Within MACE-MPA-0 (machine-learned potential), Ti6In2O in P-3m1 (started as P-3m1) is found to have a Voigt–Reuss–Hill shear modulus of 57.45 GPa, a VRH Young's modulus of 149.3 GPa, an elastic stiffness c11 of 191.5 GPa, an elastic stiffness c12 of 91.76 GPa, an elastic stiffness c13 of 78.74 GPa and an elastic stiffness c33 of 237.3 GPa.
When unstrained Ti2AlC (MAX phase, P63/mmc) is measured, the band gap is 0 eV (a metal, no gap). Within WC, H-phase Ti2AlC (-1% uniaxial strain along [0001]) is found to have a calculated energy gap of 0.0 eV.